Zn2SiTe4 (I-4), temperature: 600, bands: hse06, carriers: electrons, doping: 19
functional: strained cells' levels (r2SCAN, without spin-orbit coupling)
electrons' deformation potential: 2.5 eV

BiMgO3 (R3)
functional: strained cells' levels (r2SCAN, without spin-orbit coupling)
electrons' deformation potential: 2.4 eV